1. reaction of adsorbed NH3 with adsorbed oxygen to form adsorbed NH2 and adsorbed OH on Mo/Si-terminated tetragonal MoSi2(110): optB88-vdW//rev-vdW-DF2 (remark: not checked against measurements) energy change of the surface reaction, each species adsorbed on its own 0.48 eV
2. Na2Si2O5 with an amorphous structure, one N2 molecule, at the minimum-energy site of one simulation cell, centre 2.85 Å from the closest atom of the guest-free glass, closest contact N···Na = 2.45 Å: PBE0-D3(BJ) on r2SCAN+rVV10 geometries (remark: not checked against measurements; a learned potential made the glass) E_sol (vs. free gas, < 0 if bound) -0.10 eV
3. tantalum disilicide (P6222), vacancy-mediated migration of scandium, Ta-site species + V_Ta pair, chemical-potential range cut off by elemental precipitation or spontaneous vacancies, stability against other compounds not imposed: optB86b-vdW on r2SCAN geometries (remark: the same calculation in r2SCAN missed its lab check; an upper bound; diffusion in real samples may be far faster) activation energy of diffusion with equilibrium vacancies, Ta-rich 8.52 eV, activation energy of diffusion with equilibrium vacancies, Si-rich 7.16 eV
4. amorphous In-Ga oxide (In:Ga = 1:1), O atom (bonded to 2 In and 1 Ga; 3.19 Å from the defect) at interstitial H (charge -1; as H on metal; nearest metals Ga at 1.6 Å, In at 2.0 Å, Ga at 2.7 Å, In at 2.7 Å and Ga at 3.3 Å): r²SCAN (remark: not checked against measurements; a learned potential made the glass; usually not the lowest form at this charge; without the cell's charged background, about 0.2 eV higher per unit of positive charge; with the core hole its sign may differ) ΔE_B(O 1s, initial state) with respect to the pristine-film O average -0.13 eV, change in the atom's initial-state O 1s binding energy on introducing the defect 0.14 eV
5. reaction HfCp2NCl* → HfCp2Cl* + N* on Hf/N-terminated HfN(100): harmonic transition-state theory on RPBE//rev-vdW-DF2 (remark: only an estimate, as no saddle converged) log10(k_f/s⁻¹) at 200 °C -25.8, log10(k_f/s⁻¹) at 300 °C -19.4, log10(k_f/s⁻¹) at 400 °C -14.9, log10 k_b (s⁻¹ per site, unit coverages) at 300 °C 6.3
6. N vacancy near the heterointerface of Al0.25Ga0.75N grown pseudomorphically on GaN(0001), 3.5 Å into the Al0.25Ga0.75N from interface 1, the Ga face, (0001), of GaN against Al0.25Ga0.75N, total charge +1, reaction: the N vacancy + H2 → 2 H on its cations: HISS + transition-state theory with a kT/h prefactor (remark: one path at one site in one model; the H2 is bound to the site; not checked against measurements) log10 k_r (s⁻¹, ZPE-corrected, T = 125 °C) -12.5, log10 k_r (s⁻¹, ZPE-corrected, T = 400 °C) -1.9
7. H3O⁺-assisted In–P bond oxidation by H2O2 in aqueous solution for the In(OH)2(H2O)-PH2 cluster model of InP, 3 more explicit waters, c(etchant) = 1 mol/L, etchant preassembled, oxidation in multiple steps: ωB97M-V/C-PCM//B3LYP-D4 (remark: this method missed its lab check; the change with temperature is unreliable; probably too high, as this functional overestimates saddles with a long O-O bond; the metal has fewer neighbors than in many solids, so may react far more easily than its film; the metal may hold too few waters; ωB97M-V's barriers on metals are below measured ones) base-10 logarithm of the per-bond Eyring rate in s⁻¹ at 80 °C and a pre-associated etchant concentration of 1 mol L⁻¹ -2.6
8. fluorinated wurtzite ZnO(10-10) with 11.9 F/nm², ligand transfer F* + Zn(acac)2 → acac* + ZnF(acac), which hands acac to a top Zn atom (originally bonded to 4 F and 1 O), surface area of 1.34 nm² per cell: RPBE//r2SCAN+rVV10 (remark: not checked against measurements; the surface is metastable, as it has a lower form) energy of the deepest minimum found relative to the separated reactants 1.28 eV, ΔE from the most strongly bound state found to the isolated products -0.15 eV